{"formula": "gaseous ScHEt2", "case": "name: diethylhydridoscandium", "xc": "PBE0-D3(BJ)//ωB97X-D3(BJ)", "remark": "not checked against measurements", "vertical ionization energy [eV]": 8.11, "adiabatic IE [eV]": 7.43, "electron affinity (adiabatic, anion rearranged) [eV]": 0.48, "VDE of the rearranged anion [eV]": 0.82}
{"formula": "gaseous c-C5HF7", "case": "name: 1,3,3,4,4,5,5-heptafluorocyclopentene", "xc": "ωB97M-V//ωB97X-D3(BJ)", "vertical ionization energy [eV]": 11.63, "adiabatic IE [eV]": 11.15, "adiabatic EA [eV]": 0.60}
{"formula": "gaseous Ag(PH3)", "case": "name: (phosphine)silver", "xc": "PBE0-D3(BJ)//ωB97X-D3(BJ)", "remark": "not checked against measurements", "vertical ionization energy [eV]": 5.92, "adiabatic IE [eV]": 5.85, "E(neutral) − E(anion) with both at the neutral equilibrium geometry [eV]": 0.51, "adiabatic electron affinity for forming the anion as weakly bound fragments [eV]": 1.09, "vertical detachment energy of the anion (weakly bound fragments) [eV]": 1.25}
{"formula": "gaseous HfF4(CO)", "case": "name: carbonyltetrafluorohafnium", "xc": "B2GP-PLYP-D3(BJ)//ωB97X-D3(BJ)", "remark": "not checked against measurements", "vertical ionization energy [eV]": 14.10, "adiabatic EA [eV]": 1.11, "vertical photodetachment energy of the anion [eV]": 2.38}